crystal & system & functional & remark & result \\
\hline
a-SiO2 with an OH site density of 4.1 sites/nm² & tetrakis(ethylmethylamido)hafnium adsorbed on a full inhibitor layer of (dimethylamino)trimethylsilane (bound by SiMe3(NMe2) + H* → SiC3H9* + C2H7N; 2.8 per nm²), 10 Pa gas pressure, 1.45 nm² cell & transition-state theory on ωB97M-V//r2SCAN+rVV10 & not checked against measurements; one patch of a glass that a learned potential made; the slab has a lower form; with estimated vibrations & log10 of the equilibrium fractional coverage of the molecular (non-dissociated) precursor state at 250 °C, ignoring its reactions -8.8 \\
Br/Ir(111) with 7.9 Br atoms nm⁻² adsorbed on the originally clean surface & removal of one surface atom as IrBr(g), in-plane supercell area: 0.76 nm2 & rev-vdW-DF2//r2SCAN+rVV10 & not checked against measurements; an upper bound & lowest-energy removal cost among the sites examined, any ligands taken off the surface 7.01 eV \\